First-principles data

intermetallic Y<sub>3</sub>Rh<sub>2</sub>AuIn<sub>3</sub> (space group P-62m, #189), Cd dopant on an In site (Cd<sub>In</sub>), 11.1% Cd substitution
functional: r²SCAN
density of electronic states g(E) within roughly 0.4 eV on either side of the Fermi level: 0.606 states/eV per atom

Ni2Al5 (space group C2/c)
functional: TASK
density of electronic states g(E) within roughly 0.4 eV on either side of the Fermi level: 0.254 states/eV per atom

EuZn2Sb2 (space group P-3m1), Ga substituting for Zn, under -2% of biaxial strain in the (0001) plane (on the ordered crystal's own axes), 1 in 12
functional: HSE06
density of electronic states g(E) within roughly 0.4 eV on either side of the Fermi level: 0.129 states/eV per atom
DOS spin polarization near E<sub>F</sub>: 24.09 %
net spin magnetisation per cell: 42.34 Bohr magnetons
maximum local spin moment: 6.935 Bohr magnetons

HfZrAsP (space group P6<sub>3</sub>mc, #186), Nb dopant on a Zr site (Nb<sub>Zr</sub>), site fraction 1/8
functional: OFR2
density of electronic states g(E) within roughly 0.4 eV on either side of the Fermi level: 0.287 states/eV per atom

La2AgSi3 (space group P-6m2)
functional: LDA
density of electronic states g(E) within roughly 0.4 eV on either side of the Fermi level: 0.580 states/eV per atom

intermetallic Y<sub>2</sub>AuZn<sub>5</sub> (space group P2<sub>1</sub>/m, #11), neutral Y antisite on the Au site (Y<sub>Au</sub>), supercell size: 32 atoms
functional: r2SCAN+SOC
density of electronic states g(E) within roughly 0.4 eV on either side of the Fermi level: 0.518 states/eV per atom

intermetallic YAuAgAl (space group F-43m, #216), neutral Au antisite on the Al site (Au<sub>Al</sub>), supercell size: 32 atoms
functional: HSE06
density of electronic states g(E) within roughly 0.4 eV on either side of the Fermi level: 0.332 states/eV per atom

HfPdAu2 (space group Pmmn), neutral Hf-on-Au antisite, 32-atom cell
functional: r²SCAN
density of electronic states g(E) within roughly 0.4 eV on either side of the Fermi level: 0.425 states/eV per atom

intermetallic PdCu<sub>5</sub> (space group Cmmm, #65), Zn dopant on a Pd site (Zn<sub>Pd</sub>), 16.7% Zn substitution
functional: MGGAC
density of electronic states g(E) within roughly 0.4 eV on either side of the Fermi level: 0.288 states/eV per atom

intermetallic Co<sub>3</sub>Cu<sub>2</sub>Al<sub>8</sub> (space group Cmmm, #65)
functional: r2SCAN+rVV10
density of electronic states g(E) within roughly 0.4 eV on either side of the Fermi level: 0.350 states/eV per atom

Nb5BGe3 (space group P63/mcm)
functional: r²SCAN
density of electronic states g(E) within roughly 0.4 eV on either side of the Fermi level: 0.460 states/eV per atom

intermetallic Pd<sub>2</sub>Ni (space group I4/mmm, #139)
functional: r2SCAN+rVV10
density of electronic states g(E) within roughly 0.4 eV on either side of the Fermi level: 0.969 states/eV per atom
DOS spin polarization near E<sub>F</sub>: -65.76 %
maximum local spin moment: 1.080 Bohr magnetons

intermetallic Mg<sub>4</sub>In<sub>5</sub>Ga (space group P4/mmm, #123)
functional: MGGAC
density of electronic states g(E) within roughly 0.4 eV on either side of the Fermi level: 0.362 states/eV per atom

La3Rh2CuIn3 (space group P31m), neutral Cu-on-In antisite, 27-atom cell
functional: PBEsol
density of electronic states g(E) within roughly 0.4 eV on either side of the Fermi level: 0.666 states/eV per atom

intermetallic Ti<sub>2</sub>CrIr (space group P4/mmm, #123), neutral Ir antisite on the Cr site (Ir<sub>Cr</sub>), supercell size: 32 atoms
functional: PBEsol
density of electronic states g(E) within roughly 0.4 eV on either side of the Fermi level: 0.689 states/eV per atom
DOS spin polarization near E<sub>F</sub>: -10.16 %
net spin magnetisation per cell: 1.479 Bohr magnetons
maximum local spin moment: 0.288 Bohr magnetons

Hf3Ta2S5Se5 (space group P3m1), neutral Ta vacancy (site 1 of 2), 45-atom cell
functional: rev-vdW-DF2
density of electronic states g(E) within roughly 0.4 eV on either side of the Fermi level: 0.251 states/eV per atom

RbAmCO5 (space group P63/mmc), Zr substituting for Am, 16.7% Zr
functional: PBEsol+U
remark: doubtful
density of electronic states g(E) within roughly 0.4 eV on either side of the Fermi level: 0.070 states/eV per atom
DOS spin polarization near E<sub>F</sub>: 95.79 %

tantalum niobium germanide Ta<sub>3</sub>Nb<sub>2</sub>Ge (space group Cmmm, #65)
functional: PBEsol
density of electronic states g(E) within roughly 0.4 eV on either side of the Fermi level: 0.775 states/eV per atom
formation energy referenced to the Cmmm phases of Nb<sub>5</sub>Ge and Ta<sub>5</sub>Ge: 1.181 meV per atom

Zn<sub>3</sub>In<sub>2</sub>Ge<sub>3</sub>N<sub>8</sub> (space group Cmm2, #35), neutral Ge interstitial (Ge<sub>i</sub>), supercell size: 32 atoms
functional: HSE06
density of electronic states g(E) within roughly 0.4 eV on either side of the Fermi level: 0.110 states/eV per atom

Ti6O (space group C2/m)
functional: optB88-vdW
density of electronic states g(E) within roughly 0.4 eV on either side of the Fermi level: 0.946 states/eV per atom

intermetallic BaPt<sub>2</sub>CuGa<sub>4</sub> (space group R-3m, #166), neutral O interstitial (O<sub>i</sub>), supercell size: 32 atoms
functional: vdW-DF2
density of electronic states g(E) within roughly 0.4 eV on either side of the Fermi level: 0.391 states/eV per atom

titanium niobium carbide TiNb<sub>5</sub>C<sub>3</sub> (space group R3, #146), neutral Ti vacancy (V<sub>Ti</sub>), supercell size: 36 atoms
functional: HSE12
density of electronic states g(E) within roughly 0.4 eV on either side of the Fermi level: 0.370 states/eV per atom

intermetallic Fe<sub>3</sub>Ni<sub>4</sub>Al (space group C2/m, #12), Ge dopant on an Al site (Ge<sub>Al</sub>), site fraction 1/4
functional: PBEsol
density of electronic states g(E) within roughly 0.4 eV on either side of the Fermi level: 0.845 states/eV per atom
DOS spin polarization near E<sub>F</sub>: -42.24 %
net spin magnetisation per cell: 36.02 Bohr magnetons
maximum local spin moment: 2.525 Bohr magnetons

niobium germanide Nb<sub>5</sub>Ge (space group Cmmm, #65)
functional: OFR2
density of electronic states g(E) within roughly 0.4 eV on either side of the Fermi level: 0.856 states/eV per atom